DFT results

When tricarbonyl(trimethylenemethane)ruthenium adsorbed on a full inhibitor layer of butanal (bound by butanal → C4H7O* + ½ H2; 3.8 per nm²), less one molecule per cell, on clean (0001) facet of Ru (1.57 nm² of surface per supercell) is calculated with r2SCAN+rVV10, the shortest distance from the molecule's O to the surface's Ru is 2.44 angstrom, the h(Ru) of the precursor above the uppermost heavy atom of the unperturbed layer is 0.9 angstrom and the total Bader charge of the adsorbed molecule is -0.04 e.